Calculated properties

When LaAgO3 in Pnma is calculated with r²SCAN, the net spin moment is 0.0 μB per atom.
We ran r2SCAN+rVV10 on Ag3GeTe4 in Pm-3m, cubic and found that its net spin moment is 0.0 μB per atom.
When Ca2ScMn6Si6 in I4/mmm, tetragonal is calculated with r²SCAN, the net spin moment is 0.0 μB per atom.
When CaSnTeO6 in P312 is calculated with r²SCAN, the net spin moment is 0.0 μB per atom.
When Pr2Ni in C2/m, monoclinic is calculated with r²SCAN (remark: 4f moments left out), the net spin moment is 0.1 μB per atom.
We ran r²SCAN on Hf6PtSb2 in P-62m and found that its net spin moment is 0.0 μB per atom.
We ran HSEsol on Ca3PbSe4 in Pmmm and found that its net spin moment is 0.0 μB per atom.
When Cu2HgSnSe2S2 in C2, monoclinic is calculated with optB86b-vdW, the net spin moment is 0.0 μB per atom.
When Cu2Ti3V(PO4)6 in P1, triclinic is calculated with r2SCAN+U (remark: the magnetic order is undecided), the net spin moment is 0.0 μB per atom.
When CdBeO2 in I-42d, tetragonal is calculated with r²SCAN, the net spin moment is 0.0 μB per atom.
When MnRh4Zn3 in Pmmm, orthorhombic is calculated with r²SCAN, the net spin moment is 0.5 μB per atom.
We ran r²SCAN on Co5Ir in C2/m, monoclinic and found that its net spin moment is 1.8 μB per atom.
We ran r2SCAN+rVV10 on TlPt2Se3 in P-3m1, trigonal and found that its net spin moment is 0.0 μB per atom.
When Ni2BeSi in Fm-3m is calculated with r²SCAN, the net spin moment is 0.0 μB per atom.
We ran r²SCAN on C15 YFe2 and found that its net spin moment is 1.2 μB per atom. In the lab, it shows a saturation moment per atom of 0.967 μB (0 K).
We ran r²SCAN on Zr4RhGa in I422, tetragonal and found that its net spin moment is 0.0 μB per atom.
When SiSeS in C2/m, monoclinic is calculated with r2SCAN+rVV10, the net spin moment is 0.0 μB per atom.
When rock salt scandium monoselenide is calculated with PBEsol, the net spin moment is 0.0 μB per atom.
When Y7In3N2 in Cmmm is calculated with PBEsol, the net spin moment is 0.0 μB per atom.
When BaHgIn in Imm2, orthorhombic is calculated with r2SCAN+rVV10, the net spin moment is 0.0 μB per atom.
We ran r²SCAN on CsSmO2 in P63/mmc (remark: 4f moments left out) and found that its net spin moment is 0.0 μB per atom.
We ran r2SCAN+rVV10 on La4As3S in Cmmm, orthorhombic and found that its net spin moment is 0.0 μB per atom.
We ran r²SCAN on RbSmS2 in R-3m (remark: 4f moments left out) and found that its net spin moment is 0.0 μB per atom.
We ran r²SCAN on silver thiophosphate (Ag3PS4) in Pmn21, orthorhombic and found that its net spin moment is 0.0 μB per atom.
We ran r²SCAN on BaCuSn2 in Cmcm and found that its net spin moment is 0.0 μB per atom.
We ran r²SCAN on Ca2AsTe in C2/m and found that its net spin moment is 0.0 μB per atom.
When CuAg in P4/mmm, tetragonal is calculated with r²SCAN, the net spin moment is 0.0 μB per atom.
When Ba2Mg3H10 in C2/m, monoclinic is calculated with r2SCAN+rVV10, the net spin moment is 0.0 μB per atom.
When lead diselenide (PbSe2) in P63mc, hexagonal is calculated with HSE06+D3, the net spin moment is 0.0 μB per atom.
When GaGe2Sb in R3m, rhombohedral is calculated with r²SCAN, the net spin moment is 0.0 μB per atom.
We ran HSE06 on Ba2Ga2O5 in Pbca, orthorhombic and found that its net spin moment is 0.0 μB per atom.
When BaCo2N2 in I4/mcm, tetragonal is calculated with r2SCAN+rVV10 (remark: the magnetic order is undecided), the net spin moment is 0.0 μB per atom.